DFT results

Formula & Symmetry & Theory & Remark & Maximum zone-center phonon frequency (no LO-TO splitting) [cm-1] \\
\hline
β-K2Te2 & P63/mmc & r²SCAN+rVV10 & without LO-TO splitting & 175 \\